{"compound": "TeO2", "space_group": "Pca2_1", "method": "r2SCAN", "magnetic moment [μB/atom]": 0.00}
{"compound": "LaCoO3", "space_group": "R-3c", "observed": "LaCoO3 (phase not stated): saturation moment per atom = 0.12 μB (10 K, tensile-strained epitaxial film on LSAT(110), magnetization curve)", "method": "PBEsol", "magnetic moment [μB/atom]": 0.00}
{"compound": "monoclinic LiYO2", "space_group": "P2_1/c", "method": "PBE", "magnetic moment [μB/atom]": 0.00}
{"compound": "LaRhPtAl", "space_group": "Cmcm", "method": "r2SCAN", "magnetic moment [μB/atom]": 0.00}
{"compound": "Pd(OH)2", "space_group": "P-3m1", "method": "r²SCAN+rVV10", "magnetic moment [μB/atom]": 0.00}
{"compound": "TbP", "space_group": "Fm-3m", "method": "PBE", "remark": "4f moments left out", "magnetic moment [μB/atom]": 0.00}
{"compound": "RbKO", "space_group": "R-3m", "method": "vdW-DF3-opt2", "magnetic moment [μB/atom]": 0.00}
{"compound": "Cu2Al2SeS3", "space_group": "C2", "method": "r²SCAN+rVV10", "magnetic moment [μB/atom]": 0.00}